1. rutile SnO2 (P42/mnm), interstitial O, charge +1, spin 1/2, about C1 symmetry, nucleus: Sn with 6 O at 2.06 to 2.07 Å, 4.27 Å from the atom with the most spin: PBEsol on HSE06 geometries (remark: the isotropic part lacks core polarization) isotropic ¹¹⁹Sn hyperfine coupling a 13.4 MHz, axial ¹¹⁹Sn hyperfine coupling b (A∥ = a + 2b) -0.28 MHz